Q: What does RPBE//r2SCAN+rVV10 give for the etch step (*O)3SiH + HF(g) + HF(g) → (*O)3SiF + HF(g) + H2(g) (HF replacing H, with a second HF as the proton's relay) on α-cristobalite SiO2(101) with 4.9 Si-H per nm² (1.63 nm² surface cell) (remark: not checked against measurements)?
A: The co-adsorption energy of the two reactant molecules (negative if bound) is -0.26 eV, the energy of the separated products relative to the separated reactants is -1.24 eV, the E(adsorbed products) − E(separated reactants) is -1.29 eV and the energy change on desorption of both gaseous product molecules is 0.05 eV.

Task: estimate the rev-vdW-DF2 result for the band of the antisymmetric C-H stretch of CH3 bonded to C (4 modes per cell) at the reacting site after the step N-H* + Hf(MeCp)2Me(OMe) → N-Hf(MeCp)2(OMe)* + CH4 on β-Si3N4(0001) with 6.0 NH2 and 6.0 NH per nm² (1.5 nm² cell) (remark: not checked against measurements; the product may have lower forms).
Answer: IR intensity per cell with the field normal to the surface 10 km/mol

Q: What does HSE06 give for near-interfacial O_i defect in an a-SiO$_2$/a-InGaZnO$_4$ stack (0.4 Å into the amorphous InGaZnO4 from interface 2, bonded to 1 O + 1 Si at charge +1, bonded to 1 Si + 1 Zn at charge -2) (remark: one site in one model; the defect moves or rebonds away from this site; this method missed its lab check)?
A: The isotropic O-17 hyperfine coupling constant of the atom with the largest spin density, charge state -1 is -55.2 MHz.

Task: estimate the r2SCAN result for an In atom (with a share of the trapped electrons; neighbours O at 2.13, 2.24 and 2.26 Å; nearest metal Zn at 2.66 Å; 2.48 Å from the defect) at interstitial H (charge -1; as a hydroxyl; nearest metals Zn at 2.4 Å, Zn at 2.4 Å, In at 2.5 Å, In at 2.6 Å and Zn at 3.4 Å) in amorphous In-Zn oxide (In:Zn = 1:3) (remark: not checked against measurements; a learned potential made the glass; it may ionize in a larger cell; metals trap two of the electrons, and in HSE06 such forms are almost never as stable as charge +1; without the cell's charged background, about 0.2 eV higher per unit of positive charge; with the core hole its sign may differ).
Answer: In 1s binding energy shift in the initial-state approximation, relative to the In mean in the pristine film 0.25 eV and initial-state indium 1s core-electron binding energy minus that of the same atom without the defect -0.09 eV

Task: estimate the ωB97M-V/C-PCM//B3LYP-D4 result for Si–C bond cleavage by aqueous HF$_2$⁻ in the low-k organosilicate cluster model SiF$_3$-CH$_3$ (extra explicit waters: 2, etchant: 1 M, mechanism: associative) (remark: this method missed its lab check; in ωB97M-V/SMD it lies below a neighboring minimum, so is no barrier from that side).
Answer: free energy of the second transition state (Si–F bond formation and hydrogen transfer) with respect to the isolated reactants at 25 °C 43.4 kJ mol⁻¹

Task: estimate the rev-vdW-DF2 result for the reaction cyclo[CCHCHCHCH]* → cyclo[CCCHCHCH]* + H* on Al/Co-terminated CoAl(110) (remark: this method missed its lab check).
Answer: activation barrier relative to the adsorbed reactant 0.43 eV

Q: What does RPBE give for Cl trapped at a vacancy in Ni in Fm$\bar{3}$m (ferromagnetic phase, 12 Ni in the first coordination shell of Cl)?
A: The shortest Cl-Ni interatomic distance is 2.34 Å and the distance from Cl to the nearest ideal Ni lattice site (vacant) is 0.38 Å.

Q: What does ωB97M(2)//PBE0-D3(BJ) give for the gas-phase reaction WCl6 → WCl5 + Cl (remark: spin-orbit coupling is treated only roughly)?
A: The bond dissociation enthalpy, ΔH_298 is 205.3 kJ mol⁻¹.

Task: estimate the PBE0-D3(BJ)/SMD//B3LYP-D4 result for the reaction of HCl with the tin silicate model compound Sn(OH)$_3$-OSi(OH)$_3$ to break the Sn–O bond under aqueous conditions (pathway with the new ligand coordinating to the metal first, 3 additional explicit waters, preformed etchant complex at 1 mol/L) (remark: this method missed its lab check; includes the metal's uptake of water; the metal may hold too few waters; forms with a further bridge, which can be much lower, were left out).
Answer: ΔG$_{RC}$ relative to isolated reactants (T = 25 °C) -56.3 kJ mol⁻¹, ΔG$_{TS1}$ relative to the sum of the isolated reactants (Sn–Cl bond making, T = 25 °C) -25.7 kJ mol⁻¹, free energy of intermediate 1 (bond not yet cleaved, new ligand other than water bound to the metal) at 25 °C with respect to the separated reactants -76.9 kJ mol⁻¹, free energy at 25 °C of the second activated complex (2 hydrogen transfers) relative to the sum of the individual reactant free energies -46.5 kJ mol⁻¹, free energy of intermediate 2, with the bond unbroken and a new non-aqua ligand on the metal centre, relative to the isolated reactants at 25 °C -48.3 kJ mol⁻¹ and relative Gibbs energy of TS3 (Sn-O scission, 25 °C, separated reactants = 0) -33.2 kJ mol⁻¹

Q: What does LAK on r2SCAN geometries give for an O atom (bonded to 4 Ga; 2.87 Å from the defect) at an O vacancy holding one H (charge +1; as H on metal; the missing O was bonded to 3 Ga; nearest metals Ga at 1.7 Å, Ga at 1.9 Å, Ga at 2.5 Å, Ga at 3.1 Å and Ga at 3.5 Å) in a-Ga$_2$O$_3$ (remark: such values missed their lab check; a learned potential made the glass)?
A: The C_Q(¹⁷O) is -1.75 MHz.

Task: estimate the r2SCAN result for ZnO:Sb (P63mc, [Sb] = 1.2×10²¹ cm⁻³, 2.78% of Zn sites) (periodic impurity array (q = 0), undoped r2SCAN latt. params., site sym. 3m, w/o SOC) (remark: not checked against measurements; another form is close in energy, and other methods may prefer it).
Answer: calculated average in-gap impurity band energy relative to the VBM 0.31 eV, calculated low-energy edge of the impurity band in the forbidden gap, measured from the VB top 0.09 eV, calculated high-energy edge of the impurity band in the forbidden gap, measured from the top of the valence band 0.38 eV, in-gap impurity band (IB) occupancy 100 %, projection of the in-gap impurity band onto the Sb atom 19 % and weight on the first coordination shell of Sb of the impurity band (IB) within the bandgap 49 %

Task: estimate the r2SCAN+rVV10 result for antipolar Pbca HfO$_2$ co-doped with 3.12% La and 3.12% Sc on the cation sublattice and charge-compensated by 1.56% vacancies on the O sublattice (cell and ions relaxed to zero stress, single Hf$_{30}$LaScO$_{63}$ SQS cell) (remark: not checked against measurements).
Answer: shortest pseudocubic lattice parameter 4.998 Å, length of the middle pseudocubic axis 5.072 Å and longest pseudocubic lattice parameter 5.231 Å

Q: What does optB88-vdW//r2SCAN+rVV10 give for the reaction Hf(MeCp)2Me(OMe) → Hf(MeCp)2(OMe)* + Me* (Hf(MeCp)2Me(OMe) = methoxo(methyl)bis(methylcyclopentadienyl)hafnium) on amorphous TiO2 with 4.1 OH per nm² (1.46 nm² cell) (remark: r2SCAN+rVV10 missed its lab check on barriers; a lower path may exist; one patch of a glass that a learned potential made; the saddle covers only part of the step)?
A: The E$_{TS}$ − E$_{IS}$, with the adsorbed state as initial state (IS) is 0.96 eV and the E$_{TS}$ relative to the separated reactants is -0.73 eV.

Q: What does scalar-relativistic r2SCAN give for an isolated neutral Kr–Hg atom pair (ΔE = E$_{pair}$ − ΣE_atom, lowest electronic state identified) (remark: not checked against measurements)?
A: The interaction potential at an internuclear distance of 0.8 Å is 650.3 eV, the interaction potential at an internuclear distance of 0.9 Å is 401.9 eV, the interaction potential at an internuclear distance of 1 Å is 252.5 eV, the interaction potential at an internuclear distance of 1.1 Å is 162.2 eV, the interaction potential at an internuclear distance of 1.2 Å is 106.6 eV and the interaction potential at an internuclear distance of 1.3 Å is 71.47 eV.

Task: estimate the r2SCAN-D4//ωB97X-D3(BJ) result for F⁻ formation from gas-phase BeF by electron attachment with loss of atomic Be (remark: not checked against measurements).
Answer: thermodynamic energy threshold E$_{thr}$ at 0 K 2.82 eV

Task: estimate the optB88-vdW//PBE0-D3(BJ) result for the gas-phase reaction Al(C2H5)2(dmap) → Al(CH3N(CH3)CHCH(CH3)O)(C2H5) + C2H6 (dmap: 1-dimethylamino-2-propoxide) (remark: the same calculation in ωB97M-V missed its lab check on main-group barriers).
Answer: activation enthalpy of an individual reaction step at 298 K 231.0 kJ mol⁻¹

Task: estimate the HSE06 result for a Si atom (bonded to 3 Si at 2.33 Å; 0.0 Å from the defect's centre; 0.9 Å into the Si from the interface) at a Si dangling bond (backed by three Si, a centre of the Pb family) (charge 0; spin moment 1 μB; 0.9 Å into the Si from the interface) in a stack of SiO2 on Si(111) (remark: one small model of the interface).
Answer: silicon partial atomic charge (IAO scheme, ground state) -0.01 e

Q: What does ωB97M-V//ωB97X-D3(BJ) give for the formation of the CO⁺/CoH(CO)$_2$⁻ ion pair in electron collisions with free CoH(CO)$_3$ molecules (remark: not checked against measurements; the double hybrid and the other functionals disagree)?
A: The thermodynamic energy threshold E$_{thr}$ at 0 K is 14.16 eV.

Task: estimate the r2SCAN+rVV10 result for the reaction Si-O + H2O → Si-OH + H-O of one molecule with one Si-O bond in B- and P-doped silica glass with B:P:Si = 3:2:14 (simulated as Si$_{28}$B$_6$P$_4$O$_{75}$) (attack at Si in 4-fold O coordination, leaving O attached to 1 P and 1 Si with a bond angle of 123°, at one 1.66 Å bond selected for a low-energy TS) (remark: the glass is a bond-switching model; other bonds change too; the molecule splits at another bond first).
Answer: ZPVE contribution to the reaction energy ΔE$_r$ (w.r.t. the gas-phase reactant and guest-free glass) 0.10 eV

Q: What does PBEsol at r2SCAN's lattice give for interstitial B in diamond cubic Si in Fd-3m (charge +1, C3v symmetry, local vibrational mode: the only one)?
A: The vibrational wavenumber in the harmonic approximation using a cell with 64 sites and a single k point is 693 cm-1.

Q: What does r2SCAN+rVV10 with HSE06 band edges give for interstitial O in α-GeSe in Pnma (remark: a lower state may be missing; unreliable, as a larger cell changes the relaxation energy greatly)?
A: The relaxation energy E$_{rel}$ (hole capture, initial charge -2) is 0.56 eV.

Q: What does ωB97M-V//ωB97X-D3(BJ) give for the gas-phase dissociative ionization e⁻ + Mo(CO)4(NMe3) → Mo(CO)3(NMe3)⁺ + CO + 2 e⁻ (remark: not checked against measurements; far from the other functionals)?
A: The thermodynamic energy threshold E$_{thr}$ at 0 K is 8.05 eV.

Q: What does r2SCAN+rVV10 give for AlMe2Cl adsorbed on a free monolayer of h-BN (coverage 0.74 per nm², intact)?
A: The sum of the net atomic Bader charges over the adsorbate is 0.01 e and the ΔE$_{vac}$ on adsorption is 0.66 eV.

Task: estimate the r2SCAN result for an O atom (bonded to 3 In and 1 Ga; 3.07 Å from the defect) at interstitial H (charge -1; as H on metal; nearest metals In at 1.8 Å, In at 1.8 Å, Ga at 2.7 Å, Ga at 3.1 Å and In at 3.2 Å) in a-InGaZnO$_4$ (remark: not checked against measurements; a learned potential made the glass; usually not the lowest form at this charge; without the cell's charged background, about 0.2 eV higher per unit of positive charge; with the core hole its sign may differ).
Answer: O 1s binding energy shift in the initial-state approximation, relative to the O mean in the pristine film 0.32 eV and initial-state oxygen 1s core-electron binding energy minus that of the same atom without the defect 0.07 eV